Computed values

Q: What does r2SCAN give for a phosphorus-on-germanium substitution (next to 4 Si) in monoclinic GeSi3 [Pm, monoclinic] (sublattice concentration 1/8)?
A: The energy of substitution is 0.23 eV.

Task: estimate the PBEsol result for a (110)-oriented tetragonal MnNb4Ta3 surface [P4/mmm, tetragonal] (9.1 Å slab).
Answer: work function 4.61 eV